When OsO2F4 in P61, hexagonal (+1% biaxial strain in the (0001) plane) is calculated with rVV10 (remark: without LO-TO splitting), the top zone-centre optical mode is 958 1/cm.
When MnPtS4 in C2/m is calculated with BEEF-vdW, the incompressibility is 27 GPa.
When EuCuAs in I41md, tetragonal is calculated with r²SCAN, the mean atomic volume is 20.9 Å³/atom.
When In2Al3As4Sb in Imm2 is calculated with TASK, the electron effective mass is 0.13 m_e.
We ran GGA-PBEsol on CsTlTaCl6 in P3m1 (+3% biaxial strain in the (0001) plane) and found that its mean atomic volume is 29.5 Å³/atom.
We ran HISS on Sc8Mn3SnN2 in Amm2, orthorhombic and found that its calculated E_gap is 0.00 eV.
When Mg4ZnSe5 in R-3m is calculated with r²SCAN, the enthalpy of formation is -1.27 eV atom⁻¹.
When Al3N2As in Cmc21, orthorhombic is calculated with HSE, the mean atomic volume is 13.4 Å³/atom.
We ran HSE on Pd5AuSn3 in P63/mcm, hexagonal (at 5 GPa) and found that its density of electronic states g(E) within roughly 0.4 eV on either side of the Fermi level is 0.243 states/eV per atom.
We ran GGA-PBEsol on BaIn6Pb2 in P4/mmm, tetragonal and found that its density of electronic states g(E) within roughly 0.2 eV on either side of the Fermi level is 0.569 states/eV per atom.
We ran HSE on Ga4Al2AsSb5 in C2, monoclinic (-1% biaxial strain in the (001) plane) and found that its longest Sb bond length in the first coordination shell is 2.665 Å and its εzz (z normal to the (001) plane) is 0.724 %.
We ran PET-OMat-S (machine-learned potential) on MnFe3C4 in Pmm2, orthorhombic and found that its enthalpy of formation is 0.59 eV atom⁻¹.
When CoPt6Fe5 in Cmmm (at 7.5 GPa) is calculated with GGA-PBEsol, the net magnetization is 1.51 μ_B/atom.
When MgHg5Te6 in P3m1 (+1% uniaxial strain along [11-20]) is calculated with r²SCAN, the calculated E_gap is 0.00 eV.
When Ta2MoGa2 in P4/mbm, tetragonal is calculated with WC, the calculated E_gap is 0.00 eV.
We ran AM05 on Pt2SeS in P4/mmm, tetragonal and found that its density of electronic states g(E) within roughly 0.2 eV on either side of the Fermi level is 0.493 states/eV per atom and its Fermi velocity averaged over the Fermi surface is 10.75 10⁵ m/s.
When Ti3MoPd2 in P-3m1, trigonal (at 12 GPa) is calculated with PET-OMat-S (machine-learned potential), the mean atomic volume is 14.8 Å³/atom.
We ran r²SCAN on Rb2WClI2Br3 in Fmm2, orthorhombic (+0.5% uniaxial strain along [100]) and found that its unit-cell edge length a is 10.96 Å, its length of lattice vector b is 11.05 Å, its c-axis lattice parameter is 10.42 Å, its mass per unit volume is 4.648 g/cm3, its average nearest-neighbour interatomic distance is 2.818 Å and its shortest Rb nearest-neighbour distance is 3.776 Å.
When Hf4ZrAg5 in P4/mmm, tetragonal is calculated with PET-OMat-S (machine-learned potential), the mean atomic volume is 19.6 Å³/atom.
We ran HSE on Cu2HgSiS4 in I-42m and found that its electron effective mass is 0.21 m_e.
When CSe2 in P42/mnm, tetragonal is calculated with optB88-vdW, the mean atomic volume is 30.1 Å³/atom.
We ran r²SCAN on V4N in Pm-3m and found that its unit-cell edge length a is 3.909 Å, its mass per unit volume is 6.055 g/cm3, its average nearest-neighbour interatomic distance is 2.116 Å, its shortest V nearest-neighbour distance is 1.954 Å and its longest V bond length in the first coordination shell is 2.764 Å.
We ran GGA-PBEsol on Li2HgSiS2Se2 in Aem2 and found that its mean atomic volume is 22.2 Å³/atom.
We ran HSE on NbV5 in P-3m1, trigonal (+2% uniaxial strain along [0001]) and found that its calculated E_gap is 0.00 eV.